Calculated properties

DFT (r2SCAN) predicts that GdAu<sub>2</sub>Pb (#225) has a density of states within about 0.2 eV of the Fermi energy of 0.390 states/eV per atom, a mean Fermi velocity ⟨v<sub>F</sub>⟩ of 9.069 10⁵ m/s, a spin polarization near the Fermi level of -8.99 %, an isotropic shear modulus μ (Hill approximation) of 17.37 GPa, a VRH-averaged elastic modulus E of 48.87 GPa and an elastic tensor component C<sub>11</sub> of 95.57 GPa.

DFT (r2SCAN) gives Ti2HfVN4 (R3m) (+3% biaxial strain in the (0001) plane) a density of states within about 0.2 eV of the Fermi energy of 0.515 states/eV per atom, a strain energy of 28.29 meV per atom and an average in-plane normal stress (+ tensile, − compressive) of 15.16 GPa.

DFT (r2SCAN) predicts that Ti<sub>2</sub>W<sub>2</sub>Cu<sub>3</sub> (#156) (on the lattice of Ta2Ti2Cu3) has a density of states within about 0.2 eV of the Fermi energy of 0.847 states/eV per atom.

WC gives NbRhAl<sub>5</sub> (#123) a density of states within about 0.2 eV of the Fermi energy of 0.482 states/eV per atom.

r2SCAN-L predicts that TiAl<sub>2</sub>Pt (#123) has a density of states within about 0.2 eV of the Fermi energy of 0.508 states/eV per atom and a mean Fermi velocity ⟨v<sub>F</sub>⟩ of 4.751 10⁵ m/s.

DFT-PBEsol gives CaCo<sub>2</sub>Sn<sub>2</sub> (#139) a density of states within about 0.2 eV of the Fermi energy of 0.599 states/eV per atom.

DFT (LDA) gives ordered Hf<sub>0.5</sub>Zr<sub>0.5</sub>Ag<sub>4</sub> (#12) a density of states within about 0.2 eV of the Fermi energy of 0.426 states/eV per atom.

DFT (r2SCAN) gives BaAg2Ge2 (I4/mmm) (+2.4% uniaxial strain along [100], other dimensions held) a density of states within about 0.2 eV of the Fermi energy of 0.363 states/eV per atom, a strain energy of 4.025 meV per atom and a uniaxial stress (+ tensile, − compressive) of 2.459 GPa.

r2SCAN+SOC predicts that Ti3In (P4/mmm) has a density of states within about 0.2 eV of the Fermi energy of 1.293 states/eV per atom.

DFT (r2SCAN) gives RhNi<sub>5</sub>Cu<sub>4</sub> (#123) a density of states within about 0.2 eV of the Fermi energy of 0.933 states/eV per atom and a maximum spin magnetic moment on a single atom of 0.934 μB.

hybrid DFT (HSE06) gives Fe<sub>3</sub>Co<sub>2</sub>PtNi<sub>2</sub> (#69) (remark: doubtful: the cell isn't fully relaxed) a density of states within about 0.2 eV of the Fermi energy of 0.261 states/eV per atom, a spin polarization near the Fermi level of -30.30 % and a maximum spin magnetic moment on a single atom of 3.459 μB.

v2-sregTM gives Ba2PdNiSb2 (P-6m2) (+1.2% biaxial strain in the (0001) plane) a density of states within about 0.2 eV of the Fermi energy of 0.778 states/eV per atom, a spin polarization near the Fermi level of -29.93 % and a maximum spin magnetic moment on a single atom of 0.311 μB.

PBEsol+SOC predicts that Ba<sub>2</sub>CdOsO<sub>6</sub> (#225) has a density of states within about 0.2 eV of the Fermi energy of 0.524 states/eV per atom, a maximum spin magnetic moment on a single atom of 1.040 μB and a magnitude of the largest atomic orbital magnetic moment of 0.297 μB.

BEEF-vdW gives La<sub>2</sub>Sc<sub>4</sub>P<sub>2</sub>S (#8) a density of states within about 0.2 eV of the Fermi energy of 1.014 states/eV per atom.

DFT-PBEsol gives MnFe<sub>7</sub> (#139) (+3.6% shear strain between [100] and [001]) a density of states within about 0.2 eV of the Fermi energy of 0.992 states/eV per atom, a spin polarization near the Fermi level of 42.87 %, a maximum spin magnetic moment on a single atom of 2.253 μB, a strain energy of 6.362 meV per atom and a tangential stress of 5.269 GPa.

revTPSS gives TiMo<sub>3</sub> (#225) (at 5 GPa) a density of states within about 0.2 eV of the Fermi energy of 0.767 states/eV per atom and a mean Fermi velocity ⟨v<sub>F</sub>⟩ of 5.887 10⁵ m/s.

mBEEF predicts that Zr<sub>8</sub>Cr (#139) has a density of states within about 0.2 eV of the Fermi energy of 1.481 states/eV per atom.

DFT-PBEsol gives Mn<sub>2</sub>Fe<sub>5</sub>Co (#156) a density of states within about 0.2 eV of the Fermi energy of 1.249 states/eV per atom.

hybrid DFT (HSE06) predicts that FePdNi (#107) has a density of states within about 0.2 eV of the Fermi energy of 0.494 states/eV per atom, a spin polarization near the Fermi level of -56.76 %, a maximum spin magnetic moment on a single atom of 3.436 μB and a structural energy difference relative to the C2/m form of 101.7 meV per atom.

HSE12s+SOC gives LuZr4In (Cmmm) a density of states within about 0.2 eV of the Fermi energy of 0.715 states/eV per atom.

hybrid DFT (HSE06) predicts that NbCoCu<sub>4</sub> (#216) (-3% biaxial strain in the (001) plane) (remark: doubtful: the average over energy may be far from the value at the Fermi level itself, and can even change the other way) has a density of states within about 0.2 eV of the Fermi energy of 0.173 states/eV per atom.

WC gives Fe<sub>4</sub>Ga<sub>3</sub>Ge (#146) a density of states within about 0.2 eV of the Fermi energy of 0.679 states/eV per atom, a spin polarization near the Fermi level of -66.41 % and a maximum spin magnetic moment on a single atom of 1.932 μB.

DFT-PBEsol gives Fe9Ge (C2/m) (+2.4% uniaxial strain along [001], other dimensions held) (remark: doubtful) a density of states within about 0.2 eV of the Fermi energy of 0.787 states/eV per atom.

DFT (LDA) predicts that Co<sub>3</sub>Pt<sub>2</sub>PdNi<sub>2</sub> (#47) (+2.4% uniaxial strain along [001], other dimensions held) has a density of states within about 0.2 eV of the Fermi energy of 1.290 states/eV per atom, a spin polarization near the Fermi level of -70.19 % and a maximum spin magnetic moment on a single atom of 1.922 μB.